Simulation summary

| Compound | Case | Method | Remark | Defect level above the In₀.₅Ga₀.₅As VBM for a change of charge from +2 to +1 with atoms frozen in the initial-state geometry [eV] | Structural relaxation energy after vertical charging, q = +2 to q = +1 [eV] | Defect level above the In₀.₅Ga₀.₅As VBM for a change of charge from +1 to +2 with atoms frozen in the initial-state geometry [eV] | Structural relaxation energy after vertical charging, q = +1 to q = +2 [eV] | Mass-weighted atomic displacement on charge capture or emission, ΔQ (+2/+1) [amu^½ Å] |
|---|---|---|---|---|---|---|---|---|
| As on Ga's site near the interface of Al2O3 on As-terminated In0.5Ga0.5As(001) | 8.4 Å into the In0.5Ga0.5As from interface 2, the lower As-terminated (001) face of In0.5Ga0.5As against Al2O3, at a site bonded to 4 As | DFT-HSE06 | one site in one model; this method missed its lab check | 0.35 | 0.17 | 0.01 | 0.18 | 2.3 |